Simulation summary

- lapieite (CuNiSbS3), (010) facet, thickness t = 7.4 Å: hybrid DFT (HSE06) E_surf 0.62 J m⁻²
- ordered Sb2Se1.5Te1.5(100) (Immm), thickness t = 8.5 Å: DFT-LDA (remark: doubtful: it includes the strain energy of another functional's geometry) E_surf 0.41 J m⁻²
- La4InGa3 (R-3m), (11-20) surface, 13.3 Å film: DFT (PBEsol) (remark: doubtful: the cell's symmetry or starting geometry may have kept it from a lower structure) E_surf 0.96 J m⁻²
- Cs1 O1 Rb1(11-20) (R3m), thickness t = 10.3 Å: SevenNet-l3i5 (machine-learned potential) E_surf 0.26 J m⁻²
- Ni3 Sr2(10-10) (P-3m1), thickness t = 10.5 Å: hybrid DFT (HSE06) (remark: doubtful: it includes the strain energy of another functional's geometry) E_surf 1.03 J m⁻²
- Rh1 Ru1(0001) (P-3m1), thickness t = 17.1 Å: hybrid DFT (HSE06) (remark: doubtful: it includes the strain energy of another functional's geometry) E_surf 2.03 J m⁻²
- ScPdGa (Pnma), (001) surface, 15.0 Å film: DFT (r2SCAN) E_surf 1.89 J m⁻²
- Ge3 O8 Zn2(100) (C2/m), thickness t = 14.4 Å: rigid-ion Morse (force field) E_surf 0.85 J m⁻²
- Sn1 Te3(100) (P4/nmm), thickness t = 11.0 Å: MACE-MPA-0 (machine-learned potential) E_surf 0.21 J m⁻²
- Br1 H1 S1 Sr1(11-20) (P6_3mc), thickness t = 9.3 Å: DFT (r2SCAN) E_surf 0.32 J m⁻²
- C1 Hf2 Ni1(110) (Cmcm), thickness t = 9.8 Å: hybrid DFT (HSE06) (remark: doubtful: it includes the strain energy of another functional's geometry) E_surf 2.70 J m⁻²
- S2 Sn1 Sr1(110) (P2_1/m), thickness t = 8.8 Å: vdW-DF2 (remark: doubtful: it includes the strain energy of another functional's geometry) E_surf 0.35 J m⁻²
- Al4 Co1 Ir2(0001) (R-3m), thickness t = 13.3 Å: SevenNet-l3i5 (machine-learned potential) E_surf 1.14 J m⁻²
- Se1 Sn1 Te1(010) (Pnma), thickness t = 4.0 Å: rev-vdW-DF2 (remark: doubtful: it includes the strain energy of another functional's geometry) E_surf 0.32 J m⁻²
- LuBiO4 (P2/c), (001) surface, 10.8 Å film: DFT (PBEsol) E_surf 1.18 J m⁻²
- ordered Mg0.5Hg0.5S(11-20) (R-3m), thickness t = 7.9 Å: DFT (r2SCAN) E_surf 0.32 J m⁻²
- Co7 Ir1 Ni2(100) (C2/m), thickness t = 6.2 Å: hybrid DFT (HSE06) (remark: doubtful: it includes the strain energy of another functional's geometry) E_surf 2.17 J m⁻²
- Bi2 O2 S1(001) (Pnnm), thickness t = 9.5 Å: CHGNet 0.3.0 (machine-learned potential) E_surf 0.53 J m⁻²
- scheelite-type CsTcO4(100) (I4_1/a), thickness t = 9.0 Å: SevenNet-l3i5 (machine-learned potential) E_surf 0.20 J m⁻²
- Mg1 O3 Zn2(11-20) (P-3m1), thickness t = 4.5 Å: DFT (r2SCAN) E_surf 2.11 J m⁻²
- Ti6In2N (Fm-3m), (111) surface, 14.3 Å film: PET-OMat-S (machine-learned potential) E_surf 1.50 J m⁻²
- Ga1 Ti3 Zn2(110) (P4/mmm), thickness t = 5.9 Å: DFT (PBEsol) E_surf 1.86 J m⁻²
- Ag1 F6 Fe1 K1(100) (C2), thickness t = 11.8 Å: DFT (PBEsol) E_surf 0.30 J m⁻²
- Au1 Sn1(001) (Pnma), thickness t = 5.6 Å: HSEsol (remark: doubtful: it includes the strain energy of another functional's geometry) E_surf 0.65 J m⁻²